First-principles data

a free-standing (101) film of 5 cation layers cut from tetragonal (P42/nmc) ZrO2, indexed on a 3.6 × 3.6 × 5.2 Å cell, with 1 H2O taken up on each face per 45 Å² cell by PBEsol on r2SCAN+rVV10 geometries (remark: not checked against measurements) -> energy above the monoclinic bulk (space group P21/c), with H₂O referenced to the free molecule at 0 K 257.3 meV per cation, parent bulk phase energy with the monoclinic (P21/c) bulk set to zero 78.7 meV per cation
freestanding HfO₂ membrane with (1̄01) faces and 8 cation layers, derived from the monoclinic P21/c polymorph, each surface carrying 2 added H₂O per 35 Å² by r2SCAN on r2SCAN+rVV10 geometries (remark: not checked against measurements) -> energy above the monoclinic bulk (space group P21/c), with H₂O referenced to the free molecule at 0 K 33.2 meV per cation
isolated slab with 2 metal-atom layers built from bulk ferroelectric Pca21 Hf₀.₅Zr₀.₅O₂ in the (100) orientation, 2 H₂O adsorbed for every 26 Å² of each face, alternately stacked Hf and Zr planes, polar direction parallel to c by HSE06 on r2SCAN+rVV10 geometries (remark: not checked against measurements) -> energy above the monoclinic bulk (space group P21/c), with H₂O referenced to the free molecule at 0 K 70.3 meV per cation, parent bulk phase energy with the monoclinic (P21/c) bulk set to zero 66.5 meV per cation